First-principles data

At the PBE level, Cs5GdS4 [Cmc2_1] shows a largest atomic moment of 6.90 μB, a magnetisation of 0.18 T and a lead of parallel spins over the best other order of 0.0 meV per magnetic atom.
At the r²SCAN level, Li2CoMnS4 [I-4] shows a largest atomic moment of 3.33 μB, a magnetisation of 0.00 T, a size of the spin polarisation at Fermi level of 100 % and a lead of parallel spins over the best other order of -227 meV per magnetic atom.
At the PBE level, CrMoO4 [C2/m] shows a largest atomic moment of 2.12 μB, a magnetisation of 0.00 T and a lead of parallel spins over the best other order of -73 meV per magnetic atom.
According to r2SCAN+U, V7O15 [C2/m] (remark: the magnetic order is undecided) has a largest atomic moment of 1.29 μB, a magnetisation of 0.23 T and a size of the spin polarisation at Fermi level of 100 %.